EV93 run on Pb4SnSSe4 [I4/m], (100) surface, 9.5 Å film finished: E_vac − E_VBM = 4.15 eV
r2SCAN run on tetragonal La4Mg5Ca [P4/mmm, #123], (110) surface plane, thickness t = 11.1 Å finished: surface formation energy = 0.78 J/m^2